Computed values

Mn6GdGe6 (P6/mmm) / r²SCAN / rigidity modulus: 95 GPa / modulus of elasticity: 232 GPa
SnCoY (Pnma) / r²SCAN / rigidity modulus: 51 GPa / modulus of elasticity: 126 GPa
RhZr4Si (Cmmm) / r²SCAN / rigidity modulus: 35 GPa / modulus of elasticity: 96 GPa
NiYGe2 (Cmcm) / r²SCAN+rVV10 / rigidity modulus: 48 GPa / modulus of elasticity: 125 GPa
SnLaBa (I4/mmm) / GGA-PBEsol / rigidity modulus: 17 GPa / modulus of elasticity: 43 GPa
ZrLi2N2 (P-3m1) / r²SCAN / rigidity modulus: 122 GPa / modulus of elasticity: 285 GPa
Fe2Mo Laves phase / r²SCAN / rigidity modulus: 107 GPa / modulus of elasticity: 273 GPa
GaMn3C (Pm-3m) / r²SCAN / rigidity modulus: 69 GPa / modulus of elasticity: 173 GPa
BaSi6ON8 (Imm2) / r²SCAN / rigidity modulus: 110 GPa / modulus of elasticity: 274 GPa
Zn6Ba5 (Cmmm) / r²SCAN+rVV10 / rigidity modulus: 7 GPa / modulus of elasticity: 18 GPa
GaLi2BS4 (I-4) / r²SCAN+rVV10 / rigidity modulus: 30 GPa / modulus of elasticity: 78 GPa
NiLa2Sb (Pnma) / r²SCAN / rigidity modulus: 30 GPa / modulus of elasticity: 76 GPa
Al3AgAs2Te2 (P-4m2) / r²SCAN / rigidity modulus: 26 GPa / modulus of elasticity: 67 GPa
Zn4B6O12Se (I-43m) / r²SCAN / rigidity modulus: 89 GPa / modulus of elasticity: 231 GPa
PbLaBa (I4/mmm) / r²SCAN / rigidity modulus: 18 GPa / modulus of elasticity: 45 GPa
TiGeO4 (P-421m) / r²SCAN / rigidity modulus: 131 GPa / modulus of elasticity: 333 GPa
YRh3 (P63/mmc) / r²SCAN / rigidity modulus: 69 GPa / modulus of elasticity: 183 GPa
Y2Si3 (Imm2) / r²SCAN / rigidity modulus: 46 GPa / modulus of elasticity: 117 GPa
Sn3Mg5K2 (I4/mmm) / r²SCAN / rigidity modulus: 11 GPa / modulus of elasticity: 29 GPa
Sn2CuAs3 (Cc) / GGA-PBEsol / rigidity modulus: 28 GPa / modulus of elasticity: 73 GPa
shcherbinaite (V2O5) / r²SCAN / rigidity modulus: 35 GPa / modulus of elasticity: 88 GPa
DyNi6Si4 (P-6m2) / r²SCAN / rigidity modulus: 81 GPa / modulus of elasticity: 212 GPa
Y4MgCo (F-43m) / r²SCAN / rigidity modulus: 18 GPa / modulus of elasticity: 49 GPa
Al4CdAs4Se (R3m) / r²SCAN+rVV10 / rigidity modulus: 36 GPa / modulus of elasticity: 93 GPa
ZrTi3As4 (P3m1) / r²SCAN / rigidity modulus: 77 GPa / modulus of elasticity: 191 GPa
ReCs2Cl6 (Fm-3m) / r²SCAN+rVV10 / rigidity modulus: 9 GPa / modulus of elasticity: 22 GPa
As2Se2S (C2/m) / r²SCAN+rVV10 / rigidity modulus: 20 GPa / modulus of elasticity: 47 GPa
Ac2TeSe (R-3m) / r²SCAN+rVV10 / rigidity modulus: 27 GPa / modulus of elasticity: 71 GPa
Aurivillius-phase SrBi2Ta2O9 (Cmc21) / r²SCAN / rigidity modulus: 69 GPa / modulus of elasticity: 163 GPa
Al2Se2S (Cc) / r²SCAN / rigidity modulus: 24 GPa / modulus of elasticity: 57 GPa
MnLaPN (P4/nmm) / r²SCAN / rigidity modulus: 26 GPa / modulus of elasticity: 66 GPa
Ra3Ir2O9 (R-3c) / r²SCAN / rigidity modulus: 31 GPa / modulus of elasticity: 81 GPa